DFT results

r2SCAN+rVV10 run on CaCo2O4 (P21/m), (100) surface, no spin finished: surface energy = 1.98 J/m^2
DFT (r2SCAN) run on Re1 Zr8 (#12), (010) surface finished: surface energy = 1.60 J/m^2
r2SCAN+rVV10 run on Bi2PTe3I3 (P31m), (0001) surface finished: surface energy = 0.14 J/m^2
DFT (r2SCAN) run on Cs1 F2 Nb1 O2 (#7), (010) surface finished: surface energy = 0.32 J/m^2